{"formula": "BaSrF2", "sg": "R-3m", "xc": "PET-MAD-S 1.6 (machine-learned potential)", "lowest zone-centre optic mode frequency (negative when imaginary) [cm^-1]": 75.80}
{"formula": "Fr3HI2", "sg": "P-3m1", "xc": "PET-MAD-S 1.6+D3(BJ) (machine-learned potential)", "lowest zone-centre optic mode frequency (negative when imaginary) [cm^-1]": -137.0}
{"formula": "ordered In0.5Ga0.25Al0.25Sb", "sg": "Amm2", "case": "(001)-plane biaxial strain: +1%", "xc": "MACE-MPA-0 (machine-learned potential)", "lowest zone-centre optic mode frequency (negative when imaginary) [cm^-1]": 35.65}
{"formula": "Ba3HfZr2As6", "sg": "C2/m", "xc": "DFT-PBEsol", "lowest zone-centre optic mode frequency (negative when imaginary) [cm^-1]": 78.95}
{"formula": "TaB12", "sg": "Fm-3m", "xc": "BEEF-vdW", "lowest zone-centre optic mode frequency (negative when imaginary) [cm^-1]": 65.67}
{"formula": "ScAu6Bi", "sg": "P4/mmm", "xc": "SevenNet-l3i5 (machine-learned potential)", "remark": "doubtful: it relaxed to a cell whose proportions differ from the given one's by over 8%", "lowest zone-centre optic mode frequency (negative when imaginary) [cm^-1]": 35.40}
{"formula": "Pd6SiSb", "sg": "P4/mmm", "xc": "MACE-MPA-0 (machine-learned potential)", "lowest zone-centre optic mode frequency (negative when imaginary) [cm^-1]": -64.11}
{"formula": "Ag3TlGa2Te6", "sg": "I-4", "xc": "PET-OMAD-S (machine-learned potential)", "lowest zone-centre optic mode frequency (negative when imaginary) [cm^-1]": 26.18}
{"formula": "Fe2Co5Ni5", "sg": "C2/m", "xc": "EAM (force field)", "lowest zone-centre optic mode frequency (negative when imaginary) [cm^-1]": 146.6}
{"formula": "BeMg3S2Se2", "sg": "R3m", "xc": "PET-OMAD-S (machine-learned potential)", "lowest zone-centre optic mode frequency (negative when imaginary) [cm^-1]": 39.08}
{"formula": "ordered ZnS0.4Se0.4Te0.2", "sg": "P-1", "xc": "PET-OMAD-S (machine-learned potential)", "lowest zone-centre optic mode frequency (negative when imaginary) [cm^-1]": -49.76}
{"formula": "Au7Cu2", "sg": "P-31m", "xc": "DFT-PBEsol", "lowest zone-centre optic mode frequency (negative when imaginary) [cm^-1]": 47.23}
{"formula": "FrK2Ag3Sb2", "sg": "R-3m", "xc": "DFT-PBEsol", "lowest zone-centre optic mode frequency (negative when imaginary) [cm^-1]": 40.68}
{"formula": "HfNb3Si2Ge2", "sg": "Pm", "xc": "PET-MAD-S 1.6 (machine-learned potential)", "lowest zone-centre optic mode frequency (negative when imaginary) [cm^-1]": 109.9}
{"formula": "Y4FeZn3", "sg": "P4/mmm", "xc": "PET-OMat-S (machine-learned potential)", "lowest zone-centre optic mode frequency (negative when imaginary) [cm^-1]": 37.67}
{"formula": "LaIrSn2", "sg": "Cmcm", "xc": "DFT-PBEsol", "lowest zone-centre optic mode frequency (negative when imaginary) [cm^-1]": -40.46}